{"formula": "rhombohedral scandium zinc aluminum oxide (ScZnAlO4)", "sg": "R3m", "case": "In_Sc, 1 in 4", "xc": "DFT-LDA", "calculated widest gap in the density of states around E_F [eV]": 2.804, "calculated energy gap between occupied and unoccupied states [eV]": 2.804}